Crystal	Case	Theory	Remark	Result
amorphous HfO2 between TiN(001) electrodes with 5.2 more O per nm²	O on N's site (in the electrode's outer plane; nearest its centre are O at 0.0 Å, Ti at 2.1 Å and Ti at 2.2 Å) in a stack	PBEsol on r2SCAN geometries	atoms' shifts narrowly missed their lab check; one small model of the interface; the stack has a lower, rebuilt form	initial-state Ti 2p binding energy shift due to the defect, for a single atom 2.1 Å from the defect centre 0.07 eV; mean initial-state Ti 2p core-electron binding energy shift (ΔCEBE) induced by the defect on 3 atoms lying 2.2 Å from its centre 0.08 eV; initial-state Ti 2p binding energy shift due to the defect, for a single atom 2.3 Å from the defect centre 0.08 eV; initial-state O 1s binding energy shift due to the defect, for a single atom 2.6 Å from the defect centre 0.08 eV; initial-state O 1s binding energy shift due to the defect, for a single atom 2.8 Å from the defect centre 0.04 eV; initial-state N 1s binding energy shift due to the defect, for a single atom 2.8 Å from the defect centre 0.04 eV
monoclinic ZrO2(010) between TiN(001) electrodes with 5.5 more O per nm²	H on O's site (2.0 Å into the monoclinic ZrO2(010) from the electrode's outer plane; nearest its centre are H at 0.0 Å, O at 1.0 Å and O at 1.4 Å) in a stack	PBEsol on r2SCAN geometries	atoms' shifts narrowly missed their lab check; one small model of the interface; includes a wider rearrangement of the stack; atoms move off their sites	initial-state Ti 2p binding energy shift due to the defect, for a single atom 2.7 Å from the defect centre 0.10 eV; initial-state O 1s binding energy shift due to the defect, for a single atom 2.8 Å from the defect centre -0.06 eV; initial-state O 1s binding energy shift due to the defect, for a single atom 2.9 Å from the defect centre 0.22 eV; initial-state N 1s binding energy shift due to the defect, for a single atom 2.9 Å from the defect centre 0.25 eV; initial-state Zr 3d binding energy shift due to the defect, for a single atom 3.0 Å from the defect centre 0.18 eV; initial-state Zr 3d binding energy shift due to the defect, for a single atom 3.1 Å from the defect centre -0.32 eV